ceria (CeO<sub>2</sub>), +0.75% isotropic strain within the (001) plane; PBEsol (remark: doubtful); hole mass (harmonic mean over directions): 1.371 m_e
magnesium oxide, -0.5% isotropic strain within the (001) plane; GW (G0W0 from PBE); calculated band gap: 7.23 eV; vs experiment: unstrained MgO (rock-salt, Fm-3m): band gap = 8.0 eV (approximate value)
NaZnAs in P4/nmm, -2.25% isotropic strain within the (001) plane; PET-MAD-S 1.6+D3(BJ) (machine-learned potential); energy relative to the unstrained cell: 7.154 meV/atom; mean in-plane stress, positive in tension: -2.746 GPa
AlNbC2 in P-6m2; PBEsol; density of states within about 0.2 eV of the Fermi level: 0.119 states/eV per atom; shear modulus (Hill average): 136.0 GPa; Young's modulus (Hill average): 340.8 GPa; elastic constant C11: 473.4 GPa; elastic constant C12: 101.6 GPa; elastic constant C13: 106.6 GPa